DFT results

compound  system  method  remark  F 1s core-level shift with respect to F_O in the +1 charge state [eV]  F 1s BE shift due to initial-state effects, relative to the F-on-O defect at q = +1 [eV]  core-hole screening contribution to the F 1s binding-energy shift with respect to substitutional F_O with charge +1 [eV]
wurtzite beryllium monoxide  F(O) defect, charge -1, atom: F with 3 Be at 1.49 to 1.77 Å, part of the defect  r²SCAN ΔSCF  such values missed their lab check, which had only other elements  -3.35  -3.42  0.07